Simulation summary

RPBE-D3//r2SCAN+rVV10 predicts that Si(100)-(2×1) with one Cl on each dimer atom and adsorbed CH3F (coverage 0.85 per nm², intact) (remark: not checked against measurements) has an electronic adsorption energy ΔE_ads, exothermic negative of -0.14 eV.